Formula & Functional & Remark & Result \\
\hline
amorphous Sn0.5In0.3Ge0.2O1.85 & r2SCAN+rVV10 & a learned potential made the glass; this method failed its lab check; its conductivities tend to be low & κAF at 600 K 0.850 W/(m K) \\
amorphous Te0.4S0.37Ge0.18As0.05 & r2SCAN+rVV10 & a learned potential made the glass; the alloy has partly unmixed; this method failed its lab check; its conductivities tend to be low & κAF at 600 K 0.136 W/(m K) \\
amorphous Sn0.8Si0.12Al0.08Ox & r2SCAN+rVV10 & a learned potential made the glass; this method failed its lab check; its conductivities tend to be low & κAF at 100 K 0.403 W/(m K); κAF at 150 K 0.542 W/(m K); κAF at 200 K 0.639 W/(m K); κAF at 250 K 0.708 W/(m K); κAF at 400 K 0.817 W/(m K); κAF at 500 K 0.850 W/(m K) \\
amorphous Hf0.51Sr0.3Zr0.19O1.7 & r2SCAN+rVV10 & a learned potential made the glass; this method failed its lab check; its conductivities tend to be low & κAF at 100 K 0.387 W/(m K); κAF at 150 K 0.515 W/(m K); κAF at 200 K 0.606 W/(m K); κAF at 250 K 0.671 W/(m K); κAF at 400 K 0.772 W/(m K); κAF at 500 K 0.803 W/(m K) \\
amorphous Se0.41As0.29Ge0.19Si0.11 & r2SCAN+rVV10 & a learned potential made the glass; this method failed its lab check; its conductivities tend to be low & κAF at 100 K 0.146 W/(m K); κAF at 150 K 0.157 W/(m K); κAF at 200 K 0.161 W/(m K); κAF at 250 K 0.163 W/(m K); κAF at 400 K 0.166 W/(m K); κAF at 500 K 0.167 W/(m K) \\
amorphous Te0.76As0.16In0.08 & r2SCAN+rVV10 & a learned potential made the glass; this method failed its lab check; its conductivities tend to be low & κAF at 600 K 0.128 W/(m K) \\
amorphous Te0.78Ge0.22 & r2SCAN+rVV10 & a learned potential made the glass; this method failed its lab check; its conductivities tend to be low & κAF at 100 K 0.122 W/(m K); κAF at 150 K 0.125 W/(m K); κAF at 200 K 0.127 W/(m K); κAF at 250 K 0.128 W/(m K); κAF at 400 K 0.128 W/(m K); κAF at 500 K 0.129 W/(m K) \\
amorphous Si40Al31Hf29 oxynitride with 26% N & r2SCAN+rVV10 & a learned potential made the glass; this method failed its lab check; its conductivities tend to be low & κAF at 600 K 0.960 W/(m K) \\